DFT results

Ge₂Si₃Sn₃ [R3m] was studied in PBEsol, where its lattice constant a equals 4.187 Å, its lattice constant c equals 40.98 Å, its density equals 4.688 g/cm³, its mean distance to the nearest neighbour equals 2.514 Å, its shortest distance from Sn to its first shell of neighbours equals 2.577 Å and its longest distance from Sn to its first shell of neighbours equals 2.655 Å.

As₄GaIn₄P [I4mm] was studied in PBE, where its lattice constant a equals 3.991 Å, its lattice constant c equals 28.26 Å, its density equals 6.341 g/cm³ and its mean distance to the nearest neighbour equals 2.745 Å.

Within PBEsol, Cd5S2Se2Te [I-4m2] is found to have a lattice constant a of 4.303 Å, a lattice constant c of 30.20 Å, a density of 5.416 g/cm³, a mean distance to the nearest neighbour of 2.600 Å, a shortest distance from S to its first shell of neighbours of 2.552 Å and a longest distance from S to its first shell of neighbours of 2.556 Å.

Within PBEsol, rhombohedral Sb is found to have a lattice constant a of 4.326 Å, a lattice constant c of 11.05 Å, a density of 6.770 g/cm³, a mean distance to the nearest neighbour of 2.931 Å, a shortest distance from Sb to its first shell of neighbours of 2.931 Å and a longest distance from Sb to its first shell of neighbours of 2.931 Å. Experimentally, it has a = 4.308 Å (grey, rhombohedral) and a density of 6.62 g/cm³ (trigonal, 293 K).